According to DD-PBE0 on HSE06 geometries, the germanium-vacancy pair (Ge_Ga–Vac_Ga) in wurtzite gallium nitride (charge -1, spin 1/2, about Cs symmetry, nucleus: Ga with 4 N at 1.92 to 1.97 Å, 1.92 Å from the atom with the most spin) (remark: the isotropic part lacks core polarization) has an isotropic hf interaction constant a of ⁶⁹Ga of -92.8 MHz and a ⁶⁹Ga anisotropic hyperfine parameter b (A∥ = a + 2b) of 0.96 MHz.
At the rev-vdW-DF2//r2SCAN+rVV10 level, the reaction SiMe3(NMe2) → C5H14NSi* + H* (by C-H scission; SiMe3(NMe2) = (dimethylamino)trimethylsilane) on NiSi(010) (bare, space group Pnma, shortest axis b) (cell footprint 1.13 nm²) (remark: r2SCAN+rVV10 missed its lab check on barriers; the slab has a lower form) shows a surface reaction barrier starting from the adsorbed state of 1.06 eV and a ΔETS (vs. separated reactants) of -0.23 eV.
At the LDA on r2SCAN geometries level, slip by 1/2[110] on (001) in AlP in F-43m (between atomic planes 1.37 Å apart) (remark: not checked against measurements) shows an unstable stacking fault energy γ_usf with relaxation only normal to the slip plane of 2412 mJ/m².
According to HSE, vanadium substituting for silicon in low quartz (silica) (ground-state configuration in each charge state) (remark: the supercell may bias an open shell's anisotropy; not checked against measurements) has a formation energy relative to the unstrained crystal at -1.5% hydrostatic volume strain, defect charge 0 of 34 meV, a formation energy relative to the unstrained crystal at +1.5% hydrostatic volume strain, defect charge 0 of -33 meV, a change in defect formation energy at -2% biaxial strain in the (001) plane for charge state 0 of 101 meV, a change in defect formation energy at +2% biaxial strain in the (001) plane for charge state 0 of -101 meV, a change in defect formation energy at -1% strain under uniaxial stress along [100] for charge state 0, most favorable orientation of 2 meV and a change in defect formation energy at +1% strain under uniaxial stress along [100] for charge state 0, most favorable orientation of -38 meV.
According to HSE06 on r2SCAN+rVV10 geometries, the 180° (010) wall between ferroelectric domains of Pca21 orthorhombic HfO2 (with the tetragonal pattern reversed and the polar layers in register, which is locally Pbca, strained across the polar axis by 0% along a and +1.5% along b) (remark: not checked against measurements) has a calculated band gap (of a single domain, on the supercell's k-mesh) of 6.1 eV, a calculated band gap (with the walls, on the supercell's k-mesh) of 6.0 eV, a VBM shift relative to a single domain of -0.01 eV and a conduction band edge energy referenced to the single-domain conduction band edge of -0.11 eV.
At the detailed balance with unit sticking on rev-vdW-DF2 level, Si(CH3)3(N(CH3)2) adsorbed on W(110) (remark: this method missed its lab check on binding energies) shows a log10 of the rate constant for desorption in s⁻¹ at 200 °C of 7.0, a log10 of the rate constant for desorption in s⁻¹ at 300 °C of 9.0 and a log10 of the rate constant for desorption in s⁻¹ at 400 °C of 10.4.
At the LAK with a full core hole on r2SCAN geometries level, an O atom (neighbours Ga at 1.91 Å (which has 4 O), Ga at 1.96 Å (5 O), Ga at 1.97 Å (3 O), In at 2.47 Å (6 O); 3.25 Å from the defect) at an O vacancy (charge 0; the missing O was bonded to 1 Ga and 3 Zn; nearest metals Ga at 1.5 Å, Zn at 1.5 Å, Zn at 2.6 Å, Zn at 2.7 Å and Ga at 3.6 Å) in am-InGaZnO4 (remark: such values missed their lab check; a learned potential made the glass) shows a ΔE_onset (O K-edge XAS, relative to the same atom without the defect) of -0.11 eV and a centre-of-gravity shift of the O K-edge absorption spectrum with respect to the same atom in the defect-free cell of -0.06 eV.
According to PBE0-D3(BJ)//ωB97X-D3(BJ), the gas-phase dissociative electron attachment e⁻ + MoO2Cl2(SMe2) → MoO2Cl(SMe2)⁻ + Cl (remark: not checked against measurements) has a minimum energy thermochemically required for the reaction at 0 K of 1.79 eV.